First-principles data

At the vdW-DF-cx level, Al2LaCaSi2 (P-3m1) shows a density of states within about 0.4 eV of the Fermi level of 0.429 states/eV per atom.